Computed values

Crystal; Space group; System; Method; Density of states within about 0.4 eV of the Fermi energy [states/eV per atom]
Hf2CH; R-3m; B_C defect, 1 in every 7 substituted; PBE; 0.454
Pt5S3Se7; P3m1; Br substituting for Se (site 5 of 7), 4.76% Br; rev-vdW-DF2; 0.302
NiCu2Au; P2/m; Li substituting for Au, 25% Li; PBEsol; 0.593
Nb1 S1 Se7 W3; P3m1; V_Se (q = 0) defect (site 6 of 7), supercell of 36 atoms; rev-vdW-DF2; 0.236